Relaxed structures from a DFT study of the gas-phase ligand exchange HfI4 + BCl3 → HfClI3 + BCl2I

They can include metastable forms and fragments. Learned potentials proposed many of the starting structures.

An intermediate (1 B, 3 Cl, 1 Hf and 4 I atoms, singlet), relaxed in ωB97X-D3(BJ):
9
pbc="F F F"
Hf 0.656 -0.608 -0.745
I 2.615 -2.077 0.269
I 1.146 1.571 1.178
I 1.822 0.735 -2.71
I -0.779 -2.412 -2.065
Cl -1.457 1.052 -0.696
B -1.015 0.908 1.124
Cl -2.091 1.772 2.221
Cl -0.898 -0.943 1.422
